DFT results

Ti4GeC2Bi in P-6m2 by DFT-r2SCAN -> DOS at EF 0.55 per eV per atom